[PBEsol+DMFT] Pt4AgPdGe2 (space group Cm, No. 8): maximum long-time d-shell magnetic moment in the paramagnetic phase = 0.027 μ_B, instantaneous d-shell moment (maximum over sites) = 0.743 μ_B, QP mass enhancement = 1.008
[PBEsol+DMFT] Ba2CrNbO6 (space group Fm-3m, No. 225), -1.6% axial strain in the [111] direction (remark: not the ground state): maximum long-time d-shell magnetic moment in the paramagnetic phase = 2.875 μ_B, instantaneous d-shell moment (maximum over sites) = 3.037 μ_B
[PBEsol+DMFT] SrCo6As2 (space group P4/mmm, No. 123): maximum long-time d-shell magnetic moment in the paramagnetic phase = 1.145 μ_B, instantaneous d-shell moment (maximum over sites) = 1.683 μ_B, QP mass enhancement = 2.509
[PBEsol+DMFT] Y2Ti2Rh3 (space group R-3m, No. 166): maximum long-time d-shell magnetic moment in the paramagnetic phase = 0.075 μ_B, instantaneous d-shell moment (maximum over sites) = 1.561 μ_B, QP mass enhancement = 1.073
[PBEsol+DMFT] AlB2-type NbB2 (space group P6/mmm): maximum long-time d-shell magnetic moment in the paramagnetic phase = 0.000 μ_B, instantaneous d-shell moment (maximum over sites) = 1.678 μ_B, QP mass enhancement = 1.062
[PBEsol+DMFT] copper carbodiimide (CuCN2) (space group R-3m, No. 166): maximum long-time d-shell magnetic moment in the paramagnetic phase = 0.032 μ_B, instantaneous d-shell moment (maximum over sites) = 0.496 μ_B, QP mass enhancement = 1.024
[PBEsol+DMFT] Fe5Co2 (space group C2/m, No. 12): maximum long-time d-shell magnetic moment in the paramagnetic phase = 1.996 μ_B, instantaneous d-shell moment (maximum over sites) = 2.448 μ_B
[PBEsol+DMFT] ruthenium(III) iodide (RuI3) (space group P6_3/mcm, No. 193), under +3% shear between [0001] and [1-100]: maximum long-time d-shell magnetic moment in the paramagnetic phase = 0.369 μ_B, instantaneous d-shell moment (maximum over sites) = 1.457 μ_B, QP mass enhancement = 1.298
[PBEsol+DMFT] ZrVCu2Pb4 (space group P4mm, No. 99): maximum long-time d-shell magnetic moment in the paramagnetic phase = 3.085 μ_B, instantaneous d-shell moment (maximum over sites) = 3.348 μ_B
[PBEsol+DMFT] Fe3Ir4Si (space group I4/mmm, No. 139): maximum long-time d-shell magnetic moment in the paramagnetic phase = 2.452 μ_B, instantaneous d-shell moment (maximum over sites) = 2.739 μ_B
[PBEsol+DMFT] MoBiF6 (space group R-3, No. 148): maximum long-time d-shell magnetic moment in the paramagnetic phase = 2.878 μ_B, instantaneous d-shell moment (maximum over sites) = 2.970 μ_B
[PBEsol+DMFT] paramelaconite (Cu4O3): maximum long-time d-shell magnetic moment in the paramagnetic phase = 0.841 μ_B, instantaneous d-shell moment (maximum over sites) = 0.945 μ_B
[PBEsol+DMFT] CrCo2PdN (space group P4/mmm, No. 123), +2.4% axial strain in the [001] direction: maximum long-time d-shell magnetic moment in the paramagnetic phase = 3.366 μ_B, instantaneous d-shell moment (maximum over sites) = 3.637 μ_B
[PBEsol+DMFT] CaCoPd2Ga4 (space group R-3m, No. 166), same cell size and shape as CaCoNi2Ga4: maximum long-time d-shell magnetic moment in the paramagnetic phase = 0.328 μ_B, instantaneous d-shell moment (maximum over sites) = 1.389 μ_B, QP mass enhancement = 1.286
[PBEsol+DMFT] AuNiSn4 (space group I-4m2, No. 119): maximum long-time d-shell magnetic moment in the paramagnetic phase = 0.082 μ_B, instantaneous d-shell moment (maximum over sites) = 0.973 μ_B, QP mass enhancement = 1.127
[PBEsol+DMFT] Tl2TiFCl4 (space group P4/mmm, No. 123): maximum long-time d-shell magnetic moment in the paramagnetic phase = 0.985 μ_B, instantaneous d-shell moment (maximum over sites) = 1.323 μ_B
[PBEsol+DMFT] ordered Hf1.5Ti0.5O (space group C2/m, No. 12), same cell size and shape as Hf3ZrO2: maximum long-time d-shell magnetic moment in the paramagnetic phase = 0.115 μ_B, instantaneous d-shell moment (maximum over sites) = 1.532 μ_B, QP mass enhancement = 1.089
[PBEsol+DMFT] V2Sn3S6Se4 (space group P3m1, No. 156), +2% axial strain in the [11-20] direction: maximum long-time d-shell magnetic moment in the paramagnetic phase = 1.055 μ_B, instantaneous d-shell moment (maximum over sites) = 1.976 μ_B, QP mass enhancement = 2.096
[PBEsol+DMFT] Fe4CoCu3B4 (space group Amm2, No. 38): maximum long-time d-shell magnetic moment in the paramagnetic phase = 1.310 μ_B, instantaneous d-shell moment (maximum over sites) = 2.093 μ_B, QP mass enhancement = 2.615
[PBEsol+DMFT] SnMnS3 (space group P2_1/m, No. 11): maximum long-time d-shell magnetic moment in the paramagnetic phase = 2.855 μ_B, instantaneous d-shell moment (maximum over sites) = 3.148 μ_B
[PBEsol+DMFT] Hf2CrN (space group P6_3/mmc, No. 194) (remark: not the ground state): maximum long-time d-shell magnetic moment in the paramagnetic phase = 3.599 μ_B, instantaneous d-shell moment (maximum over sites) = 3.849 μ_B
[PBEsol+DMFT] Mn2FeIr2CoAl2 (space group P-4m2): maximum long-time d-shell magnetic moment in the paramagnetic phase = 3.234 μ_B, instantaneous d-shell moment (maximum over sites) = 3.465 μ_B
[PBEsol+DMFT] strontium copper oxychloride (Sr2CuO2Cl2) (space group I4/mmm, No. 139): maximum long-time d-shell magnetic moment in the paramagnetic phase = 0.811 μ_B, instantaneous d-shell moment (maximum over sites) = 0.922 μ_B
[PBEsol+DMFT] Ba2IrRhBi2F2 (space group P-4m2, No. 115): maximum long-time d-shell magnetic moment in the paramagnetic phase = 0.074 μ_B, instantaneous d-shell moment (maximum over sites) = 1.009 μ_B, QP mass enhancement = 1.038